Task: estimate the PBEsol result for CaCr₂O₄ (Fd3̄m, No. 227) (ferromagnetically ordered).
Answer: cell length a 8.647 Å, ρ_calc 4.276 g/cm^3 and mean NN distance 2.029 Å
Experimentally, CaCr2O4 (phase not stated) has a density of 4.8 g/cm³ (pycnometry).

Task: estimate the MACE-MPA-0 (machine-learned potential) result for Mo3Co3Ge2Si (P-6).
Answer: elastic stiffness coefficient c44 114.1 GPa

Q: What does PBE give for ScBi₂TiO₆ (R3, No. 146) (ε_biax = -3% in the (0001) plane)?
A: The cell length a is 5.632 Å, the unit-cell edge length c is 14.40 Å, the ρ_calc is 7.642 g/cm^3, the mean NN distance is 2.081 Å, the smallest first-neighbour distance of bismuth is 2.386 Å and the longest Bi bond length in the first coordination shell is 2.538 Å.

Task: estimate the PET-OMat-S (machine-learned potential) result for MgCd₃Zn₂S₆ (P3m1, No. 156).
Answer: lowest optical-branch frequency at the BZ center (negative for an imaginary mode) 29.97 1/cm

Q: What does EAM (force field) give for hcp Ag (P6₃/mmc, No. 194) (-0.5% strain applied along the [0001] axis)?
A: The lowest optical-branch frequency at the BZ center (negative for an imaginary mode) is 65.79 1/cm.

Task: estimate the PBEsol result for Co4GaGe3 (R3) (+2% biaxial strain in the (11-20) plane).
Answer: density of states N(E) averaged over approximately EF ± 0.2 eV 0.712 states/eV per atom, spin polarisation in the vicinity of the Fermi level -52.48 %, maximum spin magnetic moment on a single atom 0.279 Bohr magnetons and average in-plane normal stress (+ tensile, − compressive) 5.779 GPa

Q: What does r2SCAN0 give for cubic perovskite CsCdF₃ (Pm3̄m, No. 221)?
A: The calculated smallest direct gap is 8.060 eV.

Task: estimate the PBEsol result for Zr₂TiVSi₈ (P2, No. 3).
Answer: ΔEf -0.60 eV/atom

Q: What does PBEsol give for WNb₂C₃ (P3̄m1, No. 164) (ε_biax = +2% in the (0001) plane)?
A: The density of states N(E) averaged over approximately EF ± 0.2 eV is 0.417 states/eV per atom.

Q: What does SevenNet-l3i5 (machine-learned potential) give for ordered Ge₁.₅Si₁.₅N₄ (C2, No. 5) (ε_biax = -1.2% in the (010) plane)?
A: The energy relative to the unstrained structure is 2.810 meV/atom and the average in-plane normal stress (+ tensile, − compressive) is -3.520 GPa.

Task: estimate the PBE result for Y₂ScInN₄ (R3m, No. 160) (-4.5% (0001) biaxial strain, out-of-plane dimension fixed).
Answer: harmonic mean of the directional hole effective masses 0.422 m_0, energy relative to the unstrained structure 80.57 meV/atom and average in-plane normal stress (+ tensile, − compressive) -23.23 GPa

Task: estimate the TPSS result for B2 NbRu.
Answer: density of states N(E) averaged over approximately EF ± 0.2 eV 1.509 states/eV per atom and Fermi-surface average of vF 3.509 10⁵ m/s

Task: estimate the PBEsol result for Ga₆AlAs₆Sb (Cm, No. 8) (ε_biax = -0.8% in the (001) plane).
Answer: longest Ga bond length in the first coordination shell 2.615 Å and εzz (z normal to the (001) plane) 0.628 %

Task: estimate the r²SCAN result for cubic K₂SnBr₆ (ε_biax = -0.8% in the (001) plane) (remark: doubtful).
Answer: harmonic mean of the directional hole effective masses 1.090 m_0

Task: estimate the PBEsol result for tetragonal ZrO₂ (+1.6% strain along [100], no Poisson relaxation).
Answer: lowest optical-branch frequency at the BZ center (negative for an imaginary mode) 67.91 1/cm, direction-averaged optical dielectric constant 5.598 and mean long-wavelength refractive index 2.366
In experiments on ZrO2 (tetragonal, P42/nmc), the refractive index is 2.05 (film, visible region, approximate). In experiments on unstrained ZrO2 (tetragonal, P42/nmc), the electronic permittivity is 4.9 (orientation average).

Q: What does PBEsol give for CuZn₃O₄ (Cm, No. 8)?
A: The total magnetic moment per atom is 0.11 μB/atom.